First-principles data

a-GaZnO (Ga:Zn = 5:1), O atom (neighbours Ga at 1.86 Å (which has 4 O), Ga at 1.89 Å (4 O), Ga at 1.93 Å (5 O); 2.45 Å from the defect) at interstitial H (charge -1; as H on metal; nearest metals Ga at 1.7 Å, Ga at 1.8 Å, Ga at 2.8 Å, Ga at 3.0 Å and Ga at 3.6 Å)
functional: DFT-r2SCAN
remark: such values missed their lab check; a learned potential made the glass; usually not the lowest form at this charge; includes a lasting rearrangement of the glass
¹⁷O quadrupole coupling C_Q (eQV_zz/h): 5.95 MHz
EFG tensor asymmetry: 0.35

a-InGaO (In:Ga = 1:5), O atom (bonded to 3 Ga; 3.63 Å from the defect) at interstitial H (charge -1; as a hydroxyl; nearest metals Ga at 2.5 Å, Ga at 2.5 Å, Ga at 2.6 Å, Ga at 2.6 Å and Ga at 3.0 Å)
functional: LAK on r2SCAN geometries
remark: such values missed their lab check; a learned potential made the glass; metals trap two of the electrons, and in HSE06 such forms are almost never as stable as charge +1
¹⁷O quadrupole coupling C_Q (eQV_zz/h): 4.95 MHz

a-GaZnO (Ga:Zn = 1:5), O atom (bonded to 4 Zn; 1.68 Å from the defect) at interstitial H (charge +1; as a hydroxyl; nearest metals Zn at 2.3 Å, Zn at 2.4 Å, Zn at 2.4 Å, Ga at 2.6 Å and Zn at 3.1 Å)
functional: HSE06 on r2SCAN geometries
remark: such values missed their lab check; a learned potential made the glass; includes a lasting rearrangement of the glass
¹⁷O quadrupole coupling C_Q (eQV_zz/h): 3.17 MHz

amorphous InGaZnO4 (cooled at 3 K/ps), O atom (bonded to 2 In and 1 Ga; 3.80 Å from the defect) at an O vacancy (charge +2; the missing O was bonded to 1 Ga and 2 Zn; nearest metals Zn at 2.2 Å, Ga at 2.7 Å, Zn at 2.8 Å, Zn at 3.0 Å and Ga at 3.5 Å)
functional: DFT-r2SCAN
remark: such values missed their lab check; a learned potential made the glass; includes a lasting rearrangement of the glass
¹⁷O quadrupole coupling C_Q (eQV_zz/h): 5.25 MHz
EFG tensor asymmetry: 0.51

a-GaZnO (Ga:Zn = 1:1), O atom (bonded to 2 Ga and 1 Zn; 4.00 Å from the defect) at interstitial H (charge -1; as H on metal; nearest metals Zn at 1.6 Å, Zn at 1.7 Å, Ga at 3.2 Å, Ga at 3.2 Å and Ga at 3.5 Å)
functional: LAK on r2SCAN geometries
remark: such values missed their lab check; a learned potential made the glass; usually not the lowest form at this charge; includes a lasting rearrangement of the glass
¹⁷O quadrupole coupling C_Q (eQV_zz/h): 3.67 MHz

amorphous In-Ga-Zn-O (In:Ga:Zn = 5:1:3), O atom (bonded to 2 In, 1 Ga and 1 Zn; 3.16 Å from the defect) at an O vacancy holding two H (charge 0; as two H on metals; the missing O was bonded to 2 In, 1 Ga and 1 Zn; nearest metals Zn at 2.1 Å, Ga at 2.1 Å, In at 2.2 Å, In at 2.3 Å and In at 3.4 Å)
functional: LAK on r2SCAN geometries
remark: such values missed their lab check; a learned potential made the glass
¹⁷O quadrupole coupling C_Q (eQV_zz/h): 3.36 MHz

a-GaZnO (Ga:Zn = 2:1), O atom (bonded to 3 Ga; 4.00 Å from the defect) at an O vacancy holding one H (charge +1; as H on metal; the missing O was bonded to 3 Ga; nearest metals Ga at 1.8 Å, Ga at 1.9 Å, Ga at 2.8 Å, Ga at 3.5 Å and Ga at 3.7 Å)
functional: HSE06 on r2SCAN geometries
remark: such values missed their lab check; a learned potential made the glass; includes a lasting rearrangement of the glass
¹⁷O quadrupole coupling C_Q (eQV_zz/h): 5.79 MHz

a-InGaO (In:Ga = 2:1), O atom (bonded to 2 In and 1 Ga at 1.85 to 2.16 Å), defect-free, quenched sample 6
functional: r2SCAN with semicore states
remark: such values missed their lab check; a learned potential made the glass
¹⁷O quadrupole coupling C_Q (eQV_zz/h): 4.70 MHz

amorphous In-Ga-Zn oxide (In:Ga:Zn = 2:1:2), O atom (bonded to 1 In, 1 Ga and 1 Zn; 3.21 Å from the defect) at an O vacancy (charge 0; the missing O was bonded to 1 In, 1 Ga and 1 Zn; nearest metals Ga at 1.6 Å, In at 1.6 Å, Zn at 2.0 Å, In at 3.3 Å and Zn at 3.4 Å)
functional: HSE06 on r2SCAN geometries
remark: such values missed their lab check; a learned potential made the glass
¹⁷O quadrupole coupling C_Q (eQV_zz/h): 4.66 MHz

amorphous In-Ga-Zn-O (In:Ga:Zn = 1:2:1), O atom (bonded to 1 In, 1 Ga and 1 Zn; 3.59 Å from the defect) at an O vacancy (charge +2; the missing O was bonded to 1 In, 1 Ga and 1 Zn; nearest metals In at 2.1 Å, Zn at 2.3 Å, Ga at 2.6 Å, Ga at 3.7 Å and Ga at 3.9 Å)
functional: HSE06 on r2SCAN geometries
remark: such values missed their lab check; a learned potential made the glass
¹⁷O quadrupole coupling C_Q (eQV_zz/h): 6.02 MHz

a-InGaO (In:Ga = 1:2), O atom (bonded to 1 In and 2 Ga at 1.87 to 2.05 Å), defect-free, quenched sample 5
functional: LAK on r2SCAN geometries
remark: such values missed their lab check; a learned potential made the glass
¹⁷O quadrupole coupling C_Q (eQV_zz/h): 3.72 MHz

amorphous In-Ga-Zn oxide (In:Ga:Zn = 2:3:1), O atom (bonded to 2 In, 1 Ga and 1 Zn; 2.74 Å from the defect) at an O vacancy holding one H (charge +1; as H on metal; the missing O was bonded to 1 In, 1 Ga and 1 Zn; nearest metals In at 1.7 Å, Zn at 2.1 Å, Ga at 2.4 Å, In at 3.2 Å and In at 3.4 Å)
functional: HSE06 on r2SCAN geometries
remark: such values missed their lab check; a learned potential made the glass; includes a lasting rearrangement of the glass
¹⁷O quadrupole coupling C_Q (eQV_zz/h): -2.45 MHz

amorphous In-Ga-Zn-O (In:Ga:Zn = 1:4:1), O atom (bonded to 2 Ga and 2 Zn; 3.11 Å from the defect) at interstitial H (charge -1; as a hydroxyl; nearest metals Ga at 2.4 Å, Ga at 2.6 Å, Zn at 2.7 Å, Ga at 2.8 Å and In at 3.0 Å)
functional: LAK on r2SCAN geometries
remark: such values missed their lab check; a learned potential made the glass; it may ionize in a larger cell; metals trap two of the electrons, and in HSE06 such forms are almost never as stable as charge +1
¹⁷O quadrupole coupling C_Q (eQV_zz/h): -3.73 MHz

amorphous In-Ga-Zn-O (In:Ga:Zn = 4:2:3), O atom (bonded to 2 In and 1 Ga; to 2 In, 1 Ga and 1 Zn without the defect; 2.51 Å from the defect) at an O vacancy (charge +2; the missing O was bonded to 4 In; nearest metals In at 2.3 Å, In at 2.5 Å, In at 2.6 Å, Zn at 3.2 Å and In at 3.4 Å)
functional: HSE06 on r2SCAN geometries
remark: such values missed their lab check; a learned potential made the glass
¹⁷O quadrupole coupling C_Q (eQV_zz/h): 5.28 MHz

amorphous In-Zn oxide (In:Zn = 1:3), O atom (bonded to 2 In and 1 Zn; 3.50 Å from the defect) at an O vacancy (charge +2; the missing O was bonded to 3 In and 1 Zn; nearest metals In at 2.0 Å, Zn at 2.3 Å, In at 2.4 Å, In at 2.7 Å and In at 3.5 Å)
functional: LAK on r2SCAN geometries
remark: such values missed their lab check; a learned potential made the glass; includes a lasting rearrangement of the glass
¹⁷O quadrupole coupling C_Q (eQV_zz/h): 4.14 MHz

a-GaZnO (Ga:Zn = 1:2), O atom (bonded to 1 Ga and 2 Zn; 3.11 Å from the defect) at interstitial H (charge -1; as H on metal; nearest metals Zn at 1.7 Å, Zn at 1.8 Å, Zn at 1.9 Å, Zn at 2.6 Å and Zn at 3.3 Å)
functional: DFT-r2SCAN
remark: such values missed their lab check; a learned potential made the glass; usually not the lowest form at this charge
¹⁷O quadrupole coupling C_Q (eQV_zz/h): -4.92 MHz
EFG tensor asymmetry: 0.81

amorphous In-Ga-Zn-O (In:Ga:Zn = 2:1:3), O atom (neighbours Ga at 1.85 Å (which has 3 O), Zn at 2.01 Å (4 O), In at 2.33 Å (5 O), In at 2.46 Å (6 O); 2.61 Å from the defect) at an O vacancy holding one H (charge -1; as H on metal; the missing O was bonded to 1 Ga and 3 Zn; nearest metals Ga at 1.8 Å, Zn at 1.9 Å, Zn at 2.5 Å, Zn at 2.9 Å and Zn at 3.3 Å)
functional: LAK on r2SCAN geometries
remark: such values missed their lab check; a learned potential made the glass; it may ionize in a larger cell; metals trap two of the electrons, and in HSE06 such forms are almost never as stable as charge +1
¹⁷O quadrupole coupling C_Q (eQV_zz/h): 3.53 MHz
EFG tensor asymmetry: 0.07

amorphous In-Ga-Zn-O (In:Ga:Zn = 4:1:1), O atom (bonded to 2 In, 1 Ga and 1 Zn; 3.07 Å from the defect) at an O vacancy holding two H (charge +2; as one H on metal and a hydroxyl; the missing O was bonded to 3 In; nearest metals In at 2.1 Å, In at 2.1 Å, In at 2.2 Å, In at 3.0 Å and In at 3.5 Å)
functional: HSE06 on r2SCAN geometries
remark: such values missed their lab check; a learned potential made the glass; the structure isn't a minimum in HSE06; the sign means little, as η is near 1
¹⁷O quadrupole coupling C_Q (eQV_zz/h): 2.89 MHz

amorphous In-Ga-Zn-O (In:Ga:Zn = 10:1:1), O atom (bonded to 2 In and 1 Ga; 3.11 Å from the defect) at an O vacancy holding one H (charge +1; as H on metal; the missing O was bonded to 3 In and 1 Ga; nearest metals Ga at 1.8 Å, In at 2.2 Å, In at 2.5 Å, In at 2.8 Å and In at 3.6 Å)
functional: LAK on r2SCAN geometries
remark: such values missed their lab check; a learned potential made the glass; the structure isn't a minimum in HSE06
¹⁷O quadrupole coupling C_Q (eQV_zz/h): 4.30 MHz

amorphous In-Ga-Zn oxide (In:Ga:Zn = 5:1:6), O atom (bonded to 1 In, 1 Ga and 1 Zn; 2.89 Å from the defect) (the lower in coupling of 2 such) at an O vacancy (charge 0; the missing O was bonded to 4 Zn; nearest metals Zn at 1.6 Å, Zn at 1.6 Å, Zn at 1.7 Å, Zn at 2.1 Å and Ga at 3.5 Å)
functional: HSE06 on r2SCAN geometries
remark: such values missed their lab check; a learned potential made the glass
¹⁷O quadrupole coupling C_Q (eQV_zz/h): 4.04 MHz

amorphous In-Ga-Zn-O (In:Ga:Zn = 3:2:1), O atom (bonded to 1 In, 2 Ga and 1 Zn; 2.46 Å from the defect) at an O vacancy holding one H (charge -1; as H on metal; the missing O was bonded to 2 In, 1 Ga and 1 Zn; nearest metals Ga at 1.9 Å, Zn at 2.1 Å, In at 2.2 Å, In at 2.4 Å and In at 3.6 Å)
functional: LAK on r2SCAN geometries
remark: such values missed their lab check; a learned potential made the glass; it may ionize in a larger cell; metals trap two of the electrons, and in HSE06 such forms are almost never as stable as charge +1
¹⁷O quadrupole coupling C_Q (eQV_zz/h): -2.18 MHz

amorphous In-Ga-Zn-O (In:Ga:Zn = 1:1:2), O atom (bonded to 2 In, 1 Ga and 1 Zn; 2.92 Å from the defect) at an O vacancy (charge +2; the missing O was bonded to 1 In, 1 Ga and 1 Zn; nearest metals In at 2.2 Å, Ga at 2.3 Å, Zn at 2.4 Å, Zn at 3.2 Å and Zn at 3.3 Å)
functional: LAK on r2SCAN geometries
remark: such values missed their lab check; a learned potential made the glass
¹⁷O quadrupole coupling C_Q (eQV_zz/h): -2.87 MHz

amorphous In-Zn oxide (In:Zn = 2:1), O atom (bonded to 3 In; 3.31 Å from the defect) at interstitial H (charge +1; as a hydroxyl; nearest metals In at 2.6 Å, In at 2.7 Å, In at 2.7 Å, Zn at 2.8 Å and In at 2.9 Å)
functional: HSE06 on r2SCAN geometries
remark: such values missed their lab check; a learned potential made the glass; includes a lasting rearrangement of the glass
¹⁷O quadrupole coupling C_Q (eQV_zz/h): 6.36 MHz

amorphous In-Ga-Zn-O (In:Ga:Zn = 1:3:2), O atom (bonded to 2 Ga and 1 Zn; 1.76 Å from the defect) at interstitial H (charge +1; as a hydroxyl; nearest metals Ga at 2.4 Å, In at 2.5 Å, In at 2.5 Å, Zn at 2.7 Å and Ga at 2.9 Å)
functional: DFT-r2SCAN
remark: such values missed their lab check; a learned potential made the glass
¹⁷O quadrupole coupling C_Q (eQV_zz/h): 4.45 MHz
EFG tensor asymmetry: 0.55

a-InZnO (In:Zn = 1:2), O atom (bonded to 1 In and 3 Zn; 3.69 Å from the defect) at an O vacancy with one H 2.9 Å away (charge -1; as H on metal; the missing O was bonded to 4 Zn; the metals nearest to the vacant site are Zn at 1.5 Å, Zn at 1.6 Å, Zn at 1.8 Å, Zn at 2.3 Å and Zn at 3.2 Å)
functional: LAK on r2SCAN geometries
remark: such values missed their lab check; a learned potential made the glass; it may ionize in a larger cell; metals trap two of the electrons, and in HSE06 such forms are almost never as stable as charge +1
¹⁷O quadrupole coupling C_Q (eQV_zz/h): -1.39 MHz

a-InZnO (In:Zn = 1:1), O atom (bonded to 1 In and 2 Zn; 2.89 Å from the defect) at an O vacancy (charge +2; the missing O was bonded to 4 In; nearest metals In at 2.6 Å, In at 2.7 Å, In at 2.7 Å, In at 2.8 Å and Zn at 3.4 Å)
functional: HSE06 on r2SCAN geometries
remark: such values missed their lab check; a learned potential made the glass; includes a lasting rearrangement of the glass
¹⁷O quadrupole coupling C_Q (eQV_zz/h): 5.05 MHz

a-InGaO (In:Ga = 3:1), O atom (bonded to 4 In; 2.71 Å from the defect) at interstitial H (charge +1; as a hydroxyl; nearest metals In at 2.4 Å, In at 2.4 Å, In at 2.8 Å, In at 2.9 Å and In at 2.9 Å)
functional: HSE06 on r2SCAN geometries
remark: such values missed their lab check; a learned potential made the glass
¹⁷O quadrupole coupling C_Q (eQV_zz/h): 1.57 MHz

amorphous In-Ga-Zn-O (In:Ga:Zn = 1:1:4), O atom (bonded to 1 In and 3 Zn; 2.43 Å from the defect) at an O vacancy (charge +2; the missing O was bonded to 1 Ga and 2 Zn; nearest metals Zn at 2.1 Å, Zn at 2.3 Å, Ga at 2.9 Å, Zn at 3.1 Å and Zn at 3.2 Å)
functional: HSE06 on r2SCAN geometries
remark: such values missed their lab check; a learned potential made the glass
¹⁷O quadrupole coupling C_Q (eQV_zz/h): 2.67 MHz

amorphous In-Ga oxide (In:Ga = 1:1), O atom (bonded to 3 Ga at 1.89 to 2.01 Å), defect-free, quenched sample 5
functional: r2SCAN with semicore states
remark: such values missed their lab check; a learned potential made the glass
¹⁷O quadrupole coupling C_Q (eQV_zz/h): 4.60 MHz

amorphous In-Ga-Zn oxide (In:Ga:Zn = 3:1:1), O atom (bonded to 1 In and 2 Ga; 2.78 Å from the defect) at interstitial H (charge +1; as a hydroxyl; nearest metals In at 2.6 Å, Ga at 2.7 Å, In at 2.7 Å, In at 2.9 Å and In at 3.0 Å)
functional: DFT-r2SCAN
remark: such values missed their lab check; a learned potential made the glass
¹⁷O quadrupole coupling C_Q (eQV_zz/h): 2.94 MHz
EFG tensor asymmetry: 0.33